{"compound": "CaTl₂Te₄", "space_group": "Cccm", "method": "LAK", "remark": "doubtful: it includes the strain energy of another functional's geometry", "E_f [eV per atom]": -0.45}
{"compound": "ordered In₀.₅Al₁.₅NAs", "space_group": "P3m1", "system": "at 20 GPa", "method": "HISS", "average volume per atom [Å3/atom]": 15.0}
{"compound": "BaAu", "space_group": "P6₃/mmc", "method": "HSE", "remark": "doubtful: it includes the strain energy of another functional's geometry", "E_f [eV per atom]": -0.60}
{"compound": "GaIn₂P₃", "space_group": "Imm2", "method": "PET-MAD-S 1.6 (machine-learned potential)", "Debye temperature Θ_D from the average sound velocity [K]": 326.4}
{"compound": "ordered AlP₀.₈As₀.₂", "space_group": "I4̄", "method": "PBEsol+SOC", "computed E_g [eV]": 1.38}
{"compound": "Ag₂NiSn", "space_group": "P4/mmm", "method": "HSE", "remark": "doubtful: it includes the strain energy of another functional's geometry", "E_f [eV per atom]": 0.06}
{"compound": "FeNiAl2", "space_group": "P4/mmm", "system": "on the lattice of FePdAl2", "method": "HSE", "computed E_g [eV]": 0.00}
{"compound": "LuRhAu₂", "space_group": "P4/mmm", "method": "PET-OMat-S (machine-learned potential)", "average volume per atom [Å3/atom]": 17.8}
{"compound": "ordered Ta₀.₅Nb₀.₅As₀.₅P₀.₅", "space_group": "Pc", "system": "+1.5% (010) biaxial strain", "method": "SOGGA", "min. optical phonon freq. at Γ (imag. as negative) [cm⁻¹]": 115.2}
{"compound": "TaWN2", "space_group": "Pmc21", "method": "HSE", "remark": "doubtful: it includes the strain energy of another functional's geometry", "E_f [eV per atom]": -0.42}
{"compound": "ScB₄N₅", "space_group": "I4̄m2", "method": "HSE", "average volume per atom [Å3/atom]": 7.1}
{"compound": "YSc₃Al₄Pb₄", "space_group": "Cm", "method": "r²SCAN", "electronic DOS in a window of about ±0.4 eV centered on the Fermi energy [states/eV per atom]": 0.408}
{"compound": "RaPbSe₂", "space_group": "R3̄m", "method": "PET-MAD-S 1.6 (machine-learned potential)", "average volume per atom [Å3/atom]": 34.8}
{"compound": "Na₂HgSiS₃Se", "space_group": "Cm", "method": "GGA-PBEsol", "bulk modulus [GPa]": 33}
{"compound": "BaLaZn3In", "space_group": "P3m1", "method": "GGA-PBEsol", "average volume per atom [Å3/atom]": 25.9}
{"compound": "Cs₃SO₄H", "space_group": "P4̄3m", "method": "GGA-PBEsol", "m_e* [m_e]": 0.52}